Calculated properties

compound	case	method	remark	result
calcium-doped tetragonal Hf$_{0.5}$Zr$_{0.5}$O$_{2}$ (space group P42/nmc) with Ca on 6.25% of its cation sites and compensating vacancies on 3.12% of its O sites	relaxed lattice parameters and positions (zero stress), one Hf$_{15}$Zr$_{15}$Ca$_{2}$O$_{62}$ SQS, no configurational averaging	r2SCAN+rVV10	not checked against measurements; the tetragonal cell is distorted, and is tetragonal only on average	mean high-frequency relative permittivity 4.79
a-InGaZnO (In:Ga:Zn = 1:3:6)	O atom (neighbours Ga at 1.84 Å (which has 3 O), Ga at 1.85 Å (4 O), Zn at 1.96 Å (4 O); 3.06 Å from the defect) at an O vacancy (charge +1; the missing O was bonded to 2 Ga and 2 Zn; nearest metals Ga at 1.9 Å, Zn at 2.4 Å, Zn at 2.4 Å, Ga at 2.7 Å and Ga at 3.5 Å)	r2SCAN meta-GGA	not checked against measurements; a learned potential made the glass; this form is never the stable one in HSE06	contact hyperfine parameter for O-17 -40.0 MHz; principal value of A(¹⁷O) with the smallest magnitude -25.9 MHz; intermediate-magnitude ¹⁷O A-tensor principal component -26.1 MHz; principal ¹⁷O hyperfine coupling constant of largest magnitude -68.0 MHz